We ran SevenNet-l3i5 (machine-learned potential) on YCuO3 in R-3c (+1.6% biaxial strain in the (0001) plane) and found that its ΔE vs. the undeformed cell is 5.257 meV per atom and its mean in-plane stress (negative in compression) is 4.779 GPa. When MgGa2SSe3 in P1 (uniaxial [001] strain of +2%, laterally clamped) is calculated with r2SCAN, the ΔE vs. the undeformed cell is 2.191 meV per atom and the longitudinal stress in uniaxial tension (+) or compression (−) is 1.532 GPa. We ran PET-OMat-S (machine-learned potential) on ordered In0.75Al0.25P in R-3m (uniaxial strain ∥ [0001]: +1.5%) and found that its ΔE vs. the undeformed cell is 1.265 meV per atom and its longitudinal stress in uniaxial tension (+) or compression (−) is 1.390 GPa. When Hf3IrPdIn3 in P-6 (+1% biaxial strain in the (11-20) plane) is calculated with PET-OMat-S (machine-learned potential), the ΔE vs. the undeformed cell is 2.103 meV per atom and the mean in-plane stress (negative in compression) is 1.630 GPa.